We ran PBE+D3(BJ) on Sn2S3Se in P3m1 (at 1.5 GPa) and found that its calculated smallest direct gap is 0.975 eV. We ran DFT-LDA on Ga2Al2PAs3 in P-4m2 and found that its hole mass (harmonic mean over directions) is 0.179 m_e. When Pt2Si3 in P63/mmc (under biaxial strain of -0.8% in the (0001) plane) is calculated with DFT (PBE), the calculated band gap is 0.0 eV. We ran PBE+D3(BJ) on Pt3SSe5 in R3 (under biaxial strain of +3% in the (0001) plane) and found that its energy relative to the unstrained cell is 20.78 meV/atom and its mean in-plane stress, positive in tension is 5.637 GPa. When Ba2PbHfO6 in P4/mmm is calculated with optB88-vdW+U (remark: doubtful), the electron effective mass is 0.26 electron masses. We ran DFT (PBEsol) on defect chalcopyrite zinc selenogallate and found that its lattice constant a is 5.510 Å, its lattice constant c is 10.89 Å, its density is 5.229 g/cm³, its mean distance to the nearest neighbour is 2.435 Å, its shortest distance from Ga to its first shell of neighbours is 2.432 Å and its longest distance from Ga to its first shell of neighbours is 2.435 Å. Measurements on it find a = 5.496, c = 10.99 Å (thiogallate) and a density of 5.21 g/cm³ (defect chalcopyrite, structure uncertain). We ran DFT (PBE) on rocksalt hafnium(III) nitride in Fm-3m and found that its formation energy is -1.7 eV per atom. In the lab, it shows a formation enthalpy of -369.4 kJ/mol (NaCl type). When Ti2NCl in P-6m2 is calculated with DFT (PBE), the density of states within about 0.2 eV of the Fermi level is 0.503 states/eV per atom and the mean Fermi velocity is 2.694 10⁵ m/s. When InPbO2 in P4/mmm is calculated with DFT (PBEsol), the volume is 16 Å³ per atom. When a sheet of MoS2 is calculated with DFT-LDA, the calculated band gap is 1.9 eV. When BaSrZrTiO6 in P4/nmm is calculated with DFT (PBEsol), the volume is 13 Å³ per atom. We ran HSE06@PBE on an atomically thin sheet of SnSSe (uniaxial ΔL/L0 = +2.25% along the in-plane direction orthogonal to a shortest lattice vector) and found that its ionization energy is 6.6 eV. When Zr3VC2N2 in R3m is calculated with PET-OMAD-S (machine-learned potential), the formation energy is -1.3 eV per atom. We ran DFT-LDA on zirconium(I) fluoride in Fm-3m (at 10 gigapascals) and found that its lattice constant a is 4.661 Å, its density is 7.232 g/cm³, its mean distance to the nearest neighbour is 2.330 Å and its mean distance from the Zr site to its 6 nearest neighbours is 2.330 Å. We ran DFT (PBE) on ScPb2NbO6 in Pmm2 (remark: doubtful) and found that its hole mass (harmonic mean over directions) is 0.574 m_e. We ran CHGNet 0.3.0 (machine-learned potential) on Al4PAs3 in Pmm2 (under biaxial strain of +3% in the (001) plane) and found that its energy relative to the unstrained cell is 4.122 meV/atom and its mean in-plane stress, positive in tension is 0.993 GPa.